First-principles data

crystal & symmetry & case & functional & remark & result \\
\hline
HfZrO$_4$ & Pc & W$_{Hf}$ defect, polar orthorhombic phase, Hf and Zr in alternate (001) planes, charge -1, spin 3/2, about C1 symmetry, nucleus: O with 2 Zr at 2.01 to 2.14 Å and 1 W at 2.06 Å, 2.06 Å from the atom with the most spin & hybrid DFT (HSE06) & the sign means little, as η is near 1 & nuclear quadrupole coupling constant of ¹⁷O -2.24 MHz; electric field gradient asymmetry parameter 0.92 \\
gas-phase ion-pair formation e⁻ + LaCp2H → LaCp2⁺ + H⁻ + e⁻ & - & - & r²SCAN-D4//ωB97X-D3(BJ) & not checked against measurements & E$_{th}$ (thermochemical, 0 K) 6.80 eV \\
pristine wurtzite ZnO(10$\bar{1}$0) & - & Cl atom (bonded to Mo, and to Zn of the surface) of intact adsorbed MoO2Cl2, adsorbed at a surface density of 0.75 × 10¹⁴ per cm² & r²SCAN ΔSCF on r²SCAN+rVV10 geometries & its lab check passed, but had no case like this; partly dissociated, with a bond stretched by over 18%; at best metastable, as a reacted form is lower & Cl 2p3/2 binding energy (referenced to the vacuum level of the adsorbate-free surface, calibrated to one measured line) 204.02 eV \\
CH$_3$CH$_2$I* dissociation to C$_2$H$_5$* and I* on the Ru(0001) surface at a Cp precoverage of 1.9 nm⁻² & - & simulation cell of 1.59 nm² in the surface plane & r²SCAN+rVV10//rev-vdW-DF2 & not checked against measurements & reaction energy with each species adsorbed separately -1.62 eV \\
atomic S on the Si-terminated hexagonal MoSi2(10-11) surface & - & 1.4 sulfur atoms per square nanometre, energetically most favourable site & rev-vdW-DF2 & - & Δr$_{max}$ (host atoms) 0.40 Å; host-lattice strain energy 0.38 eV \\
carbon interstitial (C_i) in the vicinity of the Al$_2$O$_3$–4H-SiC(0001) interface & - & a-Al$_2$O$_3$ on 4H-SiC(0001), Si face, interface 1, 3.1 Å into the Al$_2$O$_3$, neighbours 1 Al, 2 O at q = +2, 4 Al at q = -4 & TASK & one site in one model; its depth differs with its charge; the same calculation in HSE06 missed its lab check & E$_t$ − E$_v$ (+2/0), 4H-SiC 0.57 eV \\
a-Ga-Zn-O (cation ratio Ga:Zn = 5:1) & - & O atom (bonded to 4 Ga; 3.08 Å from the defect) at an O vacancy holding one H (charge -1; as H on metal; the missing O was bonded to 3 Ga; nearest metals Ga at 1.6 Å, Ga at 1.7 Å, Ga at 2.1 Å, Ga at 3.2 Å and Ga at 3.6 Å) & LAK on r²SCAN geometries & such values missed their lab check; a learned potential made the glass; metals trap two of the electrons; the sign means little, as η is near 1 & ¹⁷O quadrupole coupling C_Q (eQV_zz/h) -2.03 MHz \\
an As dangling bond (backed by three Ga) with added F near the interface of HfO2 on GaAs(110) & - & 1.1 Å into the GaAs from interface 2, the lower (110) face of GaAs against HfO2 & hybrid DFT (HSE06) & one site in one model; a lower structure may be missing; the passivant doesn't stay bonded at the defect; the defect moves or rebonds away from this site; its depth differs with its charge; this method missed its lab check & E$_t$ − E$_v$ (-1/-2), GaAs 0.33 eV \\
Ti$_2$AlC & P6$_3$/mmc & Y$_{Al}$ defect & optB86b-vdW on r²SCAN geometries & not checked against measurements & dissolution energy of Y with elemental bulk Y and Al as reference states 1.45 eV \\
amorphous In-Ga-Zn-O (In:Ga:Zn = 10:1:1) & - & O atom (bonded to 4 In; 3.85 Å from the defect) at an O vacancy holding one H (charge -1; as H on metal; the missing O was bonded to 4 In; nearest metals In at 1.7 Å, In at 1.9 Å, In at 2.6 Å, In at 2.6 Å and In at 4.0 Å) & HSE06 on r²SCAN geometries & such values missed their lab check; a learned potential made the glass; it may ionize in a larger cell; metals trap two of the electrons, and in HSE06 such forms are almost never as stable as charge +1 & ¹⁷O quadrupole coupling C_Q (eQV_zz/h) 1.87 MHz \\
Ge(100)-p(2×2) (clean, buckled dimers) & - & C atom (bonded to 2 H and 2 C) of intact adsorbed EtCOOH, adsorbed at a surface density of 0.78 × 10¹⁴ per cm² & r²SCAN ΔSCF on r²SCAN+rVV10 geometries & not checked against measurements & initial-state part of the C 1s shift (relative to C bonded to 2 H and 2 C in gaseous EtCOOH) 1.07 eV \\
a-Ga-Zn-O (cation ratio Ga:Zn = 1:2) & - & Zn atom (bonded to 4 O at 1.86 to 2.28 Å), quenched, defect-free, sample ID 3 & LAK on r²SCAN geometries & such values missed their lab check; a learned potential made the glass & ⁶⁷Zn NMR quadrupolar coupling parameter C_Q 37.2 MHz \\